PBE+D3(BJ) predicts that a two-dimensional crystal of BiSbTe₃ (parallel-stacked bilayer, Te on top of Sb) (remark: doubtful) has a CBM depth below vacuum of 4.21 eV.
optB88-vdW gives Ge2TeS3 in C2 (remark: doubtful: it includes the strain energy of another functional's geometry) a heat of formation of -0.34 eV per atom.
LDA gives PtSeTe in P3m1 (remark: doubtful: it includes the strain energy of another functional's geometry) a heat of formation of -0.41 eV per atom.
PBE predicts that a two-dimensional crystal of ordered In₀.₅Ga₀.₅S has a calculated band-gap energy of 1.95 eV.
r2SCAN gives TaNbW₂C₂N₂ in Pmm2 (1/1 superlattice) a N(E) within ~0.4 eV of E_F of 0.117 states/eV per atom.
PBEsol gives MnP-type PdSi in Pnma a heat of formation of -0.63 eV per atom. As measured, it has a formation enthalpy of -54 kJ/mol.
SevenNet-0 (machine-learned potential) predicts that TiNbRu₄Al₂ in P4/mmm (1/1 superlattice) has a stiffness matrix element C44 of 63.47 GPa.
BLYP predicts that Cu₃RhN in Pm-3m has a largest local magnetic moment (spin contribution) of 0.274 μ_B.